compound & theory & remark & result \\
\hline
α-Pa(110)/orthorhombic AlInN2(010) [wurtzite (10-10)] junction & r²SCAN+rVV10 & - & shortest nearest-neighbor distance across the interface 2.19 Å; interface dipole Δ -0.36 eV \\
hexagonal LaCu2(10-11)/cubic yttrium phosphide (100) junction & r²SCAN+rVV10 & - & W_sep 1.66 J m-2; shortest nearest-neighbor distance across the interface 2.25 Å; contact potential difference (CPD) -1.15 eV \\
C49 zirconium disilicide (001)/stannite Cu2CdGeTe4(110) junction & r²SCAN+rVV10 & this method failed a lab check: work of separation & W_sep 1.19 J m-2 \\
AlB2-type yttrium disilicide (11-20)/rhombohedral alumina(0001) junction & r²SCAN+rVV10 & this method failed a lab check: work of separation & W_sep 1.21 J m-2 \\